{"compound": "corundum (Al2O3)", "system": "Na-for-Al substitution, charge +1, spin 3/2, about C3 symmetry, nucleus: Al with 6 O at 1.78 to 2.03 Å, 1.96 Å from the atom with the most spin, mean of 3 alike", "method": "r²SCAN on HSE06 geometries", "remark": "the ground state is unsure", "e²qQ/h of ²⁷Al [MHz]": 4.67, "Voronoi spin population of the atom [electrons]": -0.006}
{"compound": "wurtzite AlN", "space_group": "P63mc", "system": "Hf on Al's site next to interstitial H, charge +1, spin 1/2, about Cs symmetry, nucleus: Al with 4 N at 1.88 to 1.90 Å, 3.63 Å from the atom with the most spin", "method": "DD-PBE0 on HSE06 geometries", "remark": "this charge is never the stable one; the sign means little, as η is near 1", "e²qQ/h of ²⁷Al [MHz]": 1.70}